## clean NiAl(110) vs. a-HfO₂ with 6.7 OH/nm², initial uptake of MoO2Cl2 with no inhibitor, under 10 Pa of precursor
transition-state theory on r2SCAN+rVV10 (no better than guessing on published processes) results
remark: this method missed its lab check on sticking probabilities; first steps on ideal surfaces, not a film's selectivity; one patch of a glass that a learned potential made; the limits are for a further step that takes 1 s or no time; this approach missed its lab check on selectivity; uptake on NiAl(110) may be too high
lower limit of log10(uptake rate on NiAl(110) / uptake rate on HfO₂) at 550 °C: -1.5
log10 of the NiAl(110)/HfO₂ uptake rate ratio, upper limit, at 550 °C: 0.0